Calculations on BeCaSi (#187) with DFT (r2SCAN) yield a phonon-limited resistivity at 300 K along the best direction in r2SCAN of 29.34 μΩ cm.
With Boltzmann transport with scattering in proportion to the density of states (r2SCAN's bands fitted to HSE06's, with spin-orbit coupling), we obtain for PbTe (#194) (temperature: 600, bands: hse06) a Seebeck coefficient without doping at 600 K, with scattering in proportion to the density of states of -10 μV/K.
Calculations on HO3RbTi (#6) with DFT (r2SCAN) yield a magnetic moment of 0.0 μB per atom.
Calculations on I2LiNa (#31) with DFT (r2SCAN) yield a density of 3.20 g/cm³, an energy above competing phases of 43 meV/atom and a cohesive energy of 2.69 eV/atom.